Computed values

MACE-MPA-0 (machine-learned potential) gives YRu2GeP (space group I4mm, No. 107) a formation energy of -0.9 eV/atom. r²SCAN gives BaSr2FeO5 (space group Immm) (spins ferromagnetic) a formation energy of -2.6 eV/atom. r²SCAN gives LiLuNiSn (space group F-43m, No. 216) a formation energy of -0.6 eV/atom. HSE06 predicts that Fe3Au5 (space group P2/m, No. 10) (remark: not the ground state) has a density of states within about 0.4 eV of the Fermi level of 0.341 states/eV per atom and a largest spin moment on one atom of 3.546 μB. PBEsol+D3(BJ) predicts that Hg3STe2 (space group C2) (C2 order with 38% unlike pairs) (remark: doubtful: it relaxed to a cell whose proportions differ from the given one's by over 8%) has a volume of 26 Å³/atom. rVV10 predicts that C4Cl3CoO4Ge (space group R3) (on the lattice of C4Cl3CoO4Si) has a shear modulus (Hill average) of 4.79 GPa, a Young's modulus (Hill average) of 12.74 GPa, an elastic constant C11 of 19.57 GPa, an elastic constant C12 of 11.54 GPa and an elastic constant C13 of 4.31 GPa. HSE06 gives Al2TaNbO8 (space group P-1, No. 2) a calculated band gap of 4.9 eV. PBEsol predicts that caesium silver indium chloride double perovskite (space group Fm-3m, No. 225) has a lowest optical phonon at the zone centre (negative if imaginary) of 35.99 cm⁻¹ and a birefringence (extraordinary less ordinary index) of 0.000.